an adlayer of atomic Al on Al/Cu-terminated η2-CuAl(001) (axes b < c < a), 1.23 nm² cell by rev-vdW-DF2 (remark: not checked against measurements) => adlayer formation energy per adsorbate at 12.2/nm², with bulk Al as the reference state -0.01 eV, adlayer formation energy per adsorbate at 14.6/nm², with bulk Al as the reference state 0.00 eV, adlayer formation energy per adsorbate at 17.0/nm², with bulk Al as the reference state 0.04 eV